Computed values

At the HSE06 level, C10H7CuN7O [P-1] shows a largest unsigned sphere-projected magnetic moment among copper sites of 0.77 Bohr magnetons.
At the HSE06 level, alpha-CoI<sub>2</sub> shows a largest unsigned sphere-projected magnetic moment among cobalt sites of 2.64 Bohr magnetons and a largest unsigned sphere-projected magnetic moment among iodine sites of 0.11 Bohr magnetons.
At the HSE06 level, Ta3Te2Se4 [P3m1] shows a largest unsigned sphere-projected magnetic moment among tantalum sites of 0.44 Bohr magnetons.
At the HSE06 level, La<sub>2</sub>MnVO<sub>6</sub> [P2<sub>1</sub>/c, no. 14] shows a largest unsigned sphere-projected magnetic moment among manganese sites of 4.14 Bohr magnetons and a largest unsigned sphere-projected magnetic moment among vanadium sites of 0.89 Bohr magnetons.